Simulation summary

[PBEsol] GdYO3 [P3m1, #156], uniaxially strained by +1% along [1-100]: average volume per atom = 13.6 Å³/atom
[PBEsol] GaAg3 [Pm-3m, #221]: frequency of the lowest Γ-point optical mode (negative values denote imaginary frequencies) = 92.08 cm^-1
[PBE] AlPdTiAs [Pmn21, #31], uniaxially strained by +1.6% along [010]: lattice parameter along the a axis = 3.567 Å, b = 5.917 Å, cell parameter along the c axis = 6.515 Å, density ρ = 6.187 g/cm³, mean nearest-neighbour (NN) spacing = 2.552 Å, shortest As–neighbor distance in the first coordination shell = 2.564 Å
[MS2] ordered SnS1.5Se0.5, nanosheet (remark: doubtful): E_vac − E_CBM = 4.94 eV
[PBEsol] diaspore-type HGaO2, +1.5% strain along [010], no Poisson relaxation: CBM effective mass = 0.29 m₀
[PBEsol] Ge2Si [Imm2]: theoretical band gap = 0.42 eV
[PBE] Ga2PSb [P3m1], on the lattice of In2PSb: density of states N(E) averaged over approximately EF ± 0.2 eV = 0.108 states/eV per atom, G_Hill = 22.59 GPa, VRH Young's modulus = 45.82 GPa, elastic stiffness constant C11 = 46.08 GPa, elastic stiffness constant C12 = 3.71 GPa, elastic stiffness constant C13 = -3.24 GPa
[r²SCAN+SOC] Zn2CuIrLu4 [R-3m, #166] (remark: doubtful: it includes the strain energy of another functional's geometry): formation energy per atom = -0.56 eV/atom
[GLLB-SC] ZrAl2BaO6 [R32, #155], at 4 gigapascals: theoretical smallest direct gap = 5.629 eV
[LDA] AlInCo4Ru2 [R-3m, #166], keeping the Fe2Co4InAl lattice: density of states N(E) averaged over approximately EF ± 0.2 eV = 1.128 states/eV per atom, electron spin polarization in an energy window around EF = -40.42 %, maximum spin magnetic moment on a single atom = 1.340 μ_B
[PET-OMAD-S (machine-learned potential)] Nb3AsP2 [C2], +1.6% biaxial strain in the (100) plane: average volume per atom = 16.4 Å³/atom
[SevenNet-0 (machine-learned potential)] MnPtNi2 [Pmm2], -2% biaxial strain in the (001) plane: average volume per atom = 12.3 Å³/atom